Calculated properties

* KNiPaTe$_3$ (P2$_1$/m): r²SCAN+rVV10 magnitude of the Ni spin magnetic moment with spin-orbit coupling 0.11 Bohr magnetons, magnitude of the Pa spin magnetic moment with spin-orbit coupling 0.20 Bohr magnetons, net spin magnetic moment including spin–orbit interaction 0.11 μB per formula unit
* Sr$_2$RhTeO$_6$ (C2/m): r2SCAN meta-GGA G 49.9 GPa, Young's modulus of elasticity 132 GPa, Poisson ratio 0.32, D$_{calc}$ 6.04 g/cm^3, bulk modulus −V(∂P/∂V) 116 GPa, A^U 2.0
* Mg$_2$TaNi$_3$Sb$_3$ (Cc): r²SCAN + spin-orbit coupling valence-band spin splitting 32 meV, spin-splitting parameter α of the valence band 0.45 eV Å, spin-orbit-induced spin splitting in the conduction band 11 meV
* BaFeSi4O10 (P21212): HSE06 hybrid DFT computed E$_g$^dir 4.32 eV
* Bi2Cu2O2TeSe (P4mm): r2SCAN meta-GGA number of 6s electrons per bismuth atom in filled states 1.8, normalized first moment of the occupied Bi 6s projected density of states about the VBM -10.71 eV, number of 6p electrons per bismuth atom in filled states 1.6, normalized first moment of the occupied Bi 6p projected density of states about the VBM -5.31 eV, number of 3d electrons per copper atom in filled states 9.8, normalized first moment of the occupied Cu 3d projected density of states about the VBM -2.35 eV
* Ba$_2$Pd$_4$AuGa$_3$ (P-4m2): r2SCAN meta-GGA ρλ along the worst axis 33.7 ×10⁻¹⁶ Ω m²
* La$_3$Y$_2$Mg$_3$ (Immm): r2SCAN meta-GGA average Bader volume of La 33.3 Å3, average Bader volume of Y 30.9 Å3, average Bader volume of Mg 30.7 Å3
* Ba$_2$NiSi$_3$ (P-62m): r2SCAN meta-GGA G 31.9 GPa, Young's modulus of elasticity 79.7 GPa, Poisson ratio 0.25, D$_{calc}$ 4.73 g/cm^3, bulk modulus −V(∂P/∂V) 52.5 GPa, A^U 0.42
* Ca$_4$Ti$_3$O$_{10}$ (I4/mmm): r2SCAN meta-GGA m$_h$* (ab plane) 2.6 m₀, effective hole mass along the crystallographic c axis 1.7 m₀
* InSbF$_6$ (C2/m): r²SCAN + spin-orbit coupling r²SCAN bandgap including SOC 3.40 eV
* PdTiTe$_2$ (P2$_1$/c): r²SCAN+rVV10 number of 5p electrons per tellurium atom in filled states 4.3, band center ε_5p − E$_F$ of occupied Te states -3.03 eV
* Y$_4$SiBiSe$_2$ (P2/m): r²SCAN+rVV10 optical dielectric constant (real part, 633 nm) 7.1, ε″(633 nm) 10
* ZrFe$_4$Ge$_6$ (I-42m): r2SCAN meta-GGA mean Bader charge on zirconium atoms 1.65 e, mean Bader charge on iron atoms -0.22 e, mean Bader charge on germanium atoms -0.13 e
* Pt2AuZn6 (C2/m): r2SCAN meta-GGA unscreened plasma energy of the conduction electrons 6.58 eV, lowest of the three principal unscreened plasma energies 6.02 eV, lowest plasmon energy 14.38 eV, −ε$_1$/ε$_2$ at 633 nm 0.57, solar absorptivity of the opaque material 29 %, daylight transmittance of a 10 nm film 25 %
* ErCrTeO$_6$ (P-31c): r²SCAN+U E(VB) − E(VB−1) in the spin channel of the valence-band maximum 0.00 eV
* Sr4RhH7 (C2/m): r2SCAN meta-GGA local magnetic moment on Rh -0.09 Bohr magnetons
* C$_{15}$H$_{23}$NO$_5$ (P1): HSE06 hybrid DFT computed band gap E$_g$ 3.19 eV
* BaPtCm$_2$O$_5$ (P4/mbm): r2SCAN meta-GGA computed band gap E$_g$ 2.89 eV
* Mg$_3$V$_5$O$_4$(BO$_3$)$_4$ (P1): r²SCAN+U average Bader volume of Mg 4.6 Å3, average Bader volume of V 8.3 Å3, average Bader volume of B 1.5 Å3, average Bader volume of O 13.0 Å3
* YMg2CBi (P4/mmm): r2SCAN meta-GGA EFG V$_{zz}$ (Y) -21.7 ×10²¹ V/m², yttrium electric field gradient (EFG) asymmetry parameter 0.00, EFG V$_{zz}$ (Mg) -4.94 ×10²¹ V/m², magnesium electric field gradient (EFG) asymmetry parameter 0.18, magnitude of e²qQ/h at the Mg site 23.8 MHz, highest Mg NQR frequency 7.08 MHz
* AuSbOS (P2$_1$): r2SCAN meta-GGA Sb–O nearest-neighbor distance 1.96 Å, Au–S nearest-neighbor distance 2.29 Å
* Ag$_4$OF$_3$ (C2/m): r2SCAN meta-GGA number of 4d electrons per silver atom in filled states 9.8, band center ε_4d − E$_F$ of occupied Ag states -2.30 eV, number of 2p electrons per oxygen atom in filled states 5.0, band center ε_2p − E$_F$ of occupied O states -3.06 eV, number of 2p electrons per fluorine atom in filled states 5.7, band center ε_2p − E$_F$ of occupied F states -4.53 eV
* LiPb2B5O10 (P21/m): r2SCAN meta-GGA number of 2p electrons per oxygen atom in filled states 4.9, normalized first moment of the occupied O 2p projected density of states about the VBM -3.30 eV
* La$_3$Pd$_2$Sn$_2$ (Pbcm): r2SCAN meta-GGA 5d-projected local density of states at the Fermi level per eV per lanthanum atom 0.65, 4f-projected local density of states at the Fermi level per eV per lanthanum atom 0.064, 4d-projected local density of states at the Fermi level per eV per palladium atom 0.13, 5s-projected local density of states at the Fermi level per eV per tin atom 0.012, 5p-projected local density of states at the Fermi level per eV per tin atom 0.25